Within PBEsol+DMFT, the (11-20) face of Mn2Fe2Co (space group R3m) (3.6 Å thin film) is found to have a calculated bandgap of 0.0 eV. Within vdW-DF3-opt2, Y2RuNi (space group Fm-3m) is found to have a calculated bandgap of 0.0 eV. The (110) surface of Fr2NaInF6 (space group Fm-3m) (6.4 Å film) was studied in r2SCAN meta-GGA, where its calculated bandgap equals 5.8 eV. The (110) face of MgHgTe2 (space group I-42d) (6.8 Å thin film) was studied in HISS, where its calculated bandgap equals 2.5 eV.